Formula, Symmetry, Case, Functional, Remark, Electron affinity χ [eV], measured
BaMg2O3, Immm, "(011) surface, ending in half a plane of Ba over O, from the bulk band edges", r²SCAN, -, -0.2, -
SrGe₂B₂O₈, Pnma, "(100) face, O (out of 3 O) termination above 2 B, 2 O (out of 3 O) and 2 O, from the bulk band edges", r²SCAN, -, 2.5, -
SrGe₂O₅, C2/c, "(110) face, O termination above Sr, from the bulk band edges", HSE06, -, 4.2, -
LiCoF₄, P2₁/c, "(001) face, F termination above F and LiCo, from the bulk band edges", r2SCAN+U, -, 6.5, -
ZnGaON, Pca2₁, "(110) face, ZnO termination above GaN, from the bulk band edges", HSE06, -, 3.9, -
AgCrF₇, Pnma, "(001) face, 2 F (out of CrF₂) termination above F, Cr (out of CrF₂), F, 2 F, F, Ag, Ag, F, 2 F, F, CrF₂, F, F and CrF₂, from the bulk band edges", r²SCAN, -, 8.2, -
Sr5Ta4O15, P-3c1, "(10-10) surface, ending in O over Sr2TaO2, from the bulk band edges", HSE06, -, 1.8, -
MgTa₂S₄, Imm2, "(010) face, 2 S termination above 2 Ta, from the bulk band edges", r²SCAN, -, 5.3, -
BaSrHfSnO₆, F-43m, "(100) face, HfSnO₄ termination above BaSrO₂, from the bulk band edges", r²SCAN, -, 0.9, -
Ga₂CrMoO₆, C2/c, "(001) face, 3 O termination above Ga, from the bulk band edges", r2SCAN+U, -, 3.3, -
C₂₀H₂₈N₈Na₂NiO₆, P-1, "(012) face, N (out of NH) termination above H (out of 3 H), C (out of C₂O), H (out of CNH), CN (out of C₂NH₂), H (out of CH), C (out of CH), CH₂ (out of C₂NH₂), OH, CN (out of CNH), CO (out of C₂O), 2 H (out of 3 H), Na, H (out of NH) and C, from the bulk band edges", HSE06, -, 1.8, -
C8H6Br2CdN4, Cmcm, "(110) surface, ending in H over CN (out of CNBr2) and 2 N, from the bulk band edges", r2SCAN+rVV10, -, 4.6, -
β-Sb₂O₃, -, "(010) face, O termination above Sb, from the bulk band edges", HSE06, -, 3.3, -
C14H18Cu2N2O14, P-1, "(01-1) surface, ending in H (out of HO) over HO, 2 H, 2 H, O (out of HO) and H, from the bulk band edges", HSE06, -, 3.4, -
Ba₃SrMo₄O₁₆, P1, "(001) face, Sr termination above O, from the bulk band edges", HSE06, -, 1.6, -
Ag₂PtF₆, R-3, "(01-12) face, F termination above Ag, from the bulk band edges", HSE06, -, 4.9, -
rock-salt PbTe, Fm-3m, "(111) face, a half layer of Pb termination above Te, from the bulk band edges", r2SCAN+rVV10, -, 3.2, "PbTe (cubic, Fm-3m): electron affinity 4.6 eV (298 K)"
CdIn2S4, Fd-3m, "(100) surface, ending in half a plane of Cd over 2 S, from the bulk band edges", HSE06, -, 4.5, -
MgAlON, Pca2₁, "(110) face, AlN termination above MgO, from the bulk band edges", HSE06, -, 1.8, -
PrTeCl, P4/nmm, "(001) face, Te termination above Pr, from the bulk band edges", HSE06, 4f levels left out, 5.0, -
Ba3Al3P5, R-3c, "(01-12) surface, ending in Al over P and Ba, from the bulk band edges", HSE06, -, 2.3, -
Pb₂O(SO₄), C2/m, "(110) face, Pb termination above O, from the bulk band edges", HSE06, -, 1.8, -
CsSO₃F, P2₁/c, "(100) face, F termination above O, from the bulk band edges", HSE06, -, 0.7, -
clinoenstatite (MgSiO3), P21/c, "(100) surface, ending in half a plane of Mg over O, from the bulk band edges", r²SCAN, -, 0.2, -
AgAsSe₂, R-3m, "(11-20) face, AgAsSe₂ termination above AgAsSe₂, from the bulk band edges", HSE06, -, 4.5, -
LaCuMgS₃, P2₁/m, "(001) face, S termination above MgS, from the bulk band edges", HSE06, -, 3.9, -
cubic ZrO₂, -, "(331) face, O termination above Zr, from the bulk band edges", HSE06, -, 1.9, ZrO2 (phase not stated): electron affinity 2.4 eV
GeSbTe₃, R-3, "(10-14) face, Te termination above Ge, from the bulk band edges", HSE06, -, 4.6, -
Sr₈Bi₄OF₂, I4/mmm, "(101) face, SrO termination above Sr, from the bulk band edges", r2SCAN+rVV10, -, 1.3, -
rock-salt BaSe, Fm-3m, "(210) surface, ending in half a plane of BaSe over BaSe, from the bulk band edges", HSE06, -, 2.1, "BaSe (cubic, Fm-3m): electron affinity 0.95 eV (298 K)"
BaIr₂Si₉, C2/c, "(111) face, BaSi termination above 4 Si, from the bulk band edges", r²SCAN, -, 3.2, -
Ca5TeSe4, I4/m, "(110) surface, ending in CaTe over CaSe, from the bulk band edges", r2SCAN+rVV10, -, 3.1, -